Calculated properties

Calculations on SrPtAs (space group P-6m2) with DFT (r2SCAN) yield a volume of 23.6 Å³/atom.

With DFT (r2SCAN), we obtain for Ho6Ni2Sn (space group Immm) a mean Bader charge (Ho) of 0.99 e, a mean Bader charge (Ni) of -1.89 e and a mean Bader charge (Sn) of -2.13 e.

Calculations on YCrF5 (space group P21/c) with r2SCAN+U yield a site moments (Cr) of 3.05 μB.

Calculations on γ′-vanadium(V) oxide with DFT (r2SCAN) yield an electrons per atom (filled shells, V 3d) of 2.9, a band centre from the valence band top (filled shells, V 3d) of -3.47 eV, an electrons per atom (filled shells, O 2p) of 4.7 and a band centre from the valence band top (filled shells, O 2p) of -2.44 eV.